Computed values

SOGGA gives PdSn (space group P63/mmc) an energy of formation of -0.6 eV per atom.
r²SCAN gives Al2Si2O7 (space group C2/m) an energy of formation of -3.1 eV per atom. In the lab, Al2Si2O7 (metakaolinite) shows a formation enthalpy of -792.7 kcal/mol (298 K).
PET-OMAD-S (machine-learned potential) predicts that SrSn4Se2S3 (space group Imm2) (remark: doubtful: the cell and its end members may not have kept one structure) has an energy of mixing from SrSn4Se5 and SrSn4S5 in the Immm structure of 4.179 meV/atom.
HSE06 predicts that YTi2 (space group R-3m) (on the lattice of YSc2) has a density of states within about 0.2 eV of the Fermi level of 0.946 states/eV per atom and a mean Fermi velocity of 2.458 10⁵ m/s.
PET-MAD-S 1.6 (machine-learned potential) gives GaNbO4 (gallium niobate) (space group C2/m) (+1.5% biaxial strain in the (010) plane) an energy relative to the unstrained cell of 4.742 meV/atom and a mean in-plane stress, positive in tension of 3.952 GPa.
Stillinger-Weber (force field) predicts that CdHg4Zn3S8 (space group P3m1) (remark: without LO-TO splitting) has a top optical phonon of 446 cm⁻¹.
r²SCAN predicts that TiMo3 (space group Immm) has a lattice constant a of 3.159 Å, a lattice constant b of 4.421 Å, a lattice constant c of 8.945 Å, a density of 8.926 g/cm³, a mean distance to the nearest neighbour of 2.695 Å and a mean distance from Ti to its 14 nearest neighbours of 2.910 Å.
HSE06 gives Ba2SrPbPt2O6 (space group Cm) a theoretical smallest direct gap of 2.174 eV.
r²SCAN gives MgZnCd2Te4 (space group Cm) (+3% biaxial strain in the (010) plane) an energy relative to the unstrained cell of 13.33 meV/atom and a mean in-plane stress, positive in tension of 2.119 GPa.
PET-MAD-S 1.6 (machine-learned potential) gives Mo2SiGe3 (space group Amm2) an energy of formation of -0.2 eV per atom.
PET-OMAD-S (machine-learned potential) gives InGa3Al3Sb7 (space group R3m) a volume of 30 Å³ per atom.
HSE06 gives HfVC (space group Fmmm) a theoretical band gap of 0.0 eV.
AM05 predicts that ScTaN2O (space group Pmc21) has a theoretical smallest direct gap of 1.894 eV.
PBEsol predicts that CdHg3Se3Te (space group R3m) has a volume of 30 Å³ per atom.
HSE06+BSE predicts that SrClBr (space group R-3m) (+0.5% biaxial strain in the (11-20) plane) has a refractive index at 589 nm with excitons of 1.912.
HSE06 gives Al3NP2 (space group P3m1) an energy of formation of -0.7 eV per atom.